Simulation summary

Sr3BaO8 (Pmm2, no. 25), [001], [100] shear strain component = +1.12%; HSE06; calculated direct band gap: 4.588 eV; median optical transition energy: 11.48 eV
Al2GeS (I-42d, no. 122); HSE06; calculated direct band gap: 2.151 eV; m_h* (harmonic average over directions): 0.535 mₑ; median optical transition energy: 4.759 eV